transition-state theory on r²SCAN+rVV10 predicts that RuO4 adsorbed on a full inhibitor layer of butyltrihydroxysilane (bound by Si(nBu)(OH)3 → SiC4H11O3* + H*; 2.8 per nm²) on methylated a-SiO2 representing SiOCH, with surface densities of 2.8 nm⁻² for Si-CH3 and 1.4 nm⁻² for OH (1.45 nm² cell, gas at 10 Pa) (remark: not checked against measurements; one patch of a glass that a learned potential made; the slab may have a lower form; with estimated vibrations) has a base-10 logarithm of the equilibrium fractional coverage of the intact adsorbate at 250 °C, without reactions of -7.2. transition-state theory on ωB97M-V//r²SCAN+rVV10 predicts that tetrakis(dimethylamido)hafnium adsorbed on a full inhibitor layer of trichloro(propyl)silane (bound by Si(nPr)Cl3 + H* → SiC3H7Cl2* + HCl; 2.6 per nm²) on amorphous Si3N4 surface with 4.3 NH2 nm⁻² and 4.3 NH nm⁻² (1.16 nm² cell, gas at 10 Pa) (remark: not checked against measurements; one patch of a glass that a learned potential made; the slab has a lower form; with estimated vibrations) has a base-10 logarithm of the equilibrium fractional coverage of the intact adsorbate at 250 °C, without reactions of -7.1. transition-state theory on r²SCAN+rVV10 predicts that dichlorobis(cyclopentadienyl)hafnium adsorbed on a full inhibitor layer of bis(dimethylamino)dimethylsilane (bound by SiMe2(NMe2)2 → SiC6H17N2* + ½ H2; 1.9 per nm²), less one molecule per cell, on clean Ru(0001) (1.57 nm² cell, gas at 10 Pa) (remark: not checked against measurements; with estimated vibrations) has a base-10 logarithm of the equilibrium fractional coverage of the intact adsorbate at 250 °C, without reactions of -2.8.